Computed values

## C₁₃H₁₄Cl₂N₂O₂RuS [P1̄]
r2SCAN+rVV10 results
d_NN(H–C): 1.08 Å
d_NN(N–O): 1.16 Å
d_NN(N–C): 1.34 Å
nearest-neighbour spacing d(C–C): 1.38 Å
d_NN(O–S): 1.56 Å
d_NN(N–Ru): 1.71 Å

## La₃Fe₂Ga₉ [Immm]
r2SCAN meta-GGA results
DOS(E_F): 0.41 per eV per atom

## C3H4BrCdN3S [P21/c]
r2SCAN+rVV10 results
energy offset between the first and second valence bands: 0.00 eV

## MgCu₂In₂ [Pmmn]
r2SCAN meta-GGA results
d_NN(Cu–In): 2.67 Å
d_NN(Mg–Cu): 2.67 Å

## NaTlHfF₆ [P3̄1c]
r2SCAN meta-GGA results
fluorine 2p occupation number per atom: 5.6
normalized first moment of the occupied F 2p projected density of states about the VBM: -2.64 eV

## La₂IrAuZn₄ [Amm2]
r2SCAN meta-GGA results
ΔE_f: -0.6 eV atom⁻¹

## BaSr₃Zr₄O₁₂ [Pm]
r2SCAN shifted to the HSE06 gap results
long-wavelength index of refraction: 2.00
high-frequency relative permittivity: 3.99
real part of the complex refractive index at 589 nm: 2.04
zero-frequency electronic birefringence Δn(0): 0.012
optical anisotropy Δn (589 nm): 0.012
Abbe number V_d: 37

## Y₂Zr₃Rh₄ [P2₁/c]
r2SCAN meta-GGA results
d_NN(Zr–Rh): 2.66 Å
d_NN(Y–Rh): 2.89 Å

## DyRh₃Si₂ [P6/mmm]
r2SCAN meta-GGA results
ħω_p (intraband, unscreened): 5.05 eV
minimum unscreened plasma energy over polarizations: 2.84 eV
lowest bulk plasmon energy: 19.17 eV
solar absorptivity of the opaque material: 38 %
luminous transmittance T_lum for a 10 nm thin film: 27 %
hyperbolic bandwidth: 0.00 eV

## Sc4Pt9Al24 [P-1]
r2SCAN meta-GGA results
theoretical band gap: 0.0 eV

## WRh₅Pt₂ [I4/mmm]
r2SCAN meta-GGA results
density of states at the Fermi level with spin-orbit coupling: 0.68 per eV per atom
cohesive energy including spin-orbit coupling: 5.73 eV atom⁻¹

## YbAlB4 [Cmmm]
r2SCAN meta-GGA results
remark: metallic, and in good metals electrons carry most of the heat
bulk/shear modulus ratio: 1.10
speed of longitudinal sound waves: 7.55 km s⁻¹
shear wave velocity: 4.84 km s⁻¹
mean sound velocity v_m: 5.31 km s⁻¹
θ_D: 737 K
minimum lattice thermal conductivity: 2.1 W/(m·K)

## BaThTe₄ [C2/m]
r2SCAN+rVV10 results
stiffness coefficient c11: 66.5 GPa
stiffness coefficient c12: 17.0 GPa
stiffness coefficient c13: 25.9 GPa
stiffness coefficient c22: 109 GPa
stiffness coefficient c23: 21.0 GPa
stiffness coefficient c33: 68.5 GPa

## Sr₂Pd₄Ga₃Sn [P4̄m2], Sn-119 Mossbauer data
r2SCAN meta-GGA results
Sn IS vs. CaSnO₃ or SnO₂: 1.85 mm/s
quadrupole splitting ΔE_Q of Sn: 0.91 mm/s
tin electric field gradient (V_zz): -11.0 ×10²¹ V/m²
η_Q(Sn): 0.00

## CsSnF5 [P4/mmm]
r2SCAN shifted to the HSE06 gap results
long-wavelength index of refraction: 1.41
high-frequency relative permittivity: 1.98
real part of the complex refractive index at 589 nm: 1.42
zero-frequency electronic birefringence Δn(0): 0.007
optical anisotropy Δn (589 nm): 0.007
Abbe number V_d: 82

## Rb₃PbF₆ [P2₁/c]
r2SCAN meta-GGA results
fluorine 2p occupation number per atom: 5.7
normalized first moment of the occupied F 2p projected density of states about the VBM: -3.44 eV